formula, space group, system, functional, remark, surface formation energy [J/m²]
(021) Sn₂B₂O₇ surface, C2/m, -, r²SCAN, -, 0.91
(102) Mn₄Co₂MgLiS₈ surface, P-42m, -, r²SCAN, -, 0.65
(100) Fe₃Mn surface, Fm-3m, -, r²SCAN, -, 1.94
(110) Ga₄Cu₃Mn₉ surface, P4/mmm, -, r²SCAN, -, 1.35
Cs7Sn7SbSe12, R3, (0001) surface, r²SCAN+rVV10, -, 0.22
(11-3) V₄Nb₂O₉ surface, Cc, -, r²SCAN, may be polar, 1.57
(10-10) TiP-type HfAs surface, P6₃/mmc, -, r²SCAN, -, 1.20
(201) VO surface, Pmmn, -, r²SCAN, -, 1.91
(100) ZnHgMg₂Te₄ surface, I-4, -, r²SCAN+rVV10, -, 0.55
(211) Bi₃SnIn₅ surface, P-43m, -, r²SCAN+rVV10, -, 0.50
(110) Al₂RhFe surface, P4/nmm, -, r²SCAN, -, 1.62
(401) Be₃SiB₂ surface, Pnma, -, r²SCAN, -, 1.46
(01-12) Ga₂Fe₆Nb₃Zr surface, P3m1, -, r²SCAN, -, 2.42
(11-26) CdHgK₄AsP surface, R3m, -, r²SCAN, perhaps lowered by a distortion, 0.29
(130) Fe₅CaSr₄O₁₅ surface, P4/m, -, r²SCAN, -, 1.20
(101) ZnCdNa₂Br₄ surface, I-42m, -, r²SCAN, perhaps lowered by a distortion, 0.03